Computed values

r2SCAN run on tetragonal YSi2, single gallium impurity atom finished: solution energy of Ga = -0.41 eV, Ga solution enthalpy at saturation = -0.14 eV, relaxation volume of the Ga solute = 1.8 Å³, excess of the dissolution enthalpy at saturation over its element-referenced value = 0.27 eV